DFT results

## melt-quenched amorphous As₄₀Sb₂₀Te₂₈Se₁₂
HSE06 hybrid DFT results
remark: a learned potential made the glass
computed E_g excluding tail states: 1.439 eV

## melt-quenched amorphous Ge₄₀Te₃₇Se₂₃
r2SCAN+rVV10 results
remark: a learned potential made the glass
phonon heat capacity C_v(100 K) in the harmonic approximation: 0.198 kJ/(kg K)
phonon heat capacity C_v(150 K) in the harmonic approximation: 0.229 kJ/(kg K)
phonon heat capacity C_v(200 K) in the harmonic approximation: 0.243 kJ/(kg K)
phonon heat capacity C_v(250 K) in the harmonic approximation: 0.250 kJ/(kg K)
phonon heat capacity C_v(300 K) in the harmonic approximation: 0.254 kJ/(kg K)
phonon heat capacity C_v(400 K) in the harmonic approximation: 0.258 kJ/(kg K)

## amorphous Co59Fe28Y13
r2SCAN meta-GGA results
remark: a learned potential made the glass
phonon heat capacity C_v(100 K) in the harmonic approximation: 0.238 kJ/(kg K)
phonon heat capacity C_v(150 K) in the harmonic approximation: 0.310 kJ/(kg K)
phonon heat capacity C_v(200 K) in the harmonic approximation: 0.345 kJ/(kg K)
phonon heat capacity C_v(250 K) in the harmonic approximation: 0.364 kJ/(kg K)
phonon heat capacity C_v(300 K) in the harmonic approximation: 0.375 kJ/(kg K)
phonon heat capacity C_v(400 K) in the harmonic approximation: 0.387 kJ/(kg K)

## melt-quenched amorphous Hf₁₆.₆₇Si₁₆.₆₇O₆₆.₆₇, hydrogen dopant on an oxygen site (H_O)
HSE06 hybrid DFT results
remark: this method failed its lab check; a learned potential made the glass
std. dev. of the +1/0 charge transition level (above VBM, over sites): 0.46 eV
std. dev. of the 0/-1 charge transition level (above VBM, over sites): 0.52 eV
std. dev. of the +1/-1 charge transition level (above VBM, over sites): 0.38 eV

## amorphous As31Sb15Se54
a learned potential results
ρ_mass: 4.590 g cm⁻³
atom density: 32.856 atoms/nm³
average coordination number Z: 2.507

## amorphous Ge26Si7Te67
r2SCAN+rVV10 results
remark: a learned potential made the glass; its conductivities tend to be high
Cahill-Pohl lower limit to the thermal conductivity at 300 K: 0.25 W/(m·K)
κ_min (Cahill-Pohl, high-T limit): 0.25 W/(m·K)
v_L: 2.27 km/s
shear wave speed: 1.23 km/s

## amorphous Hf48Al25La16Ti11 oxide
r2SCAN+rVV10 results
remark: a learned potential made the glass; this method failed its lab check; its conductivities tend to be low
Allen–Feldman thermal conductivity κ_AF at 300 K: 0.786 W/(m·K)
D_th at 300 K: 0.328 mm²/s

## melt-quenched amorphous As₅₀In₁₀Ge₈Se₃₂
r2SCAN+rVV10 results
remark: a learned potential made the glass
dens.: 4.95 g cm⁻³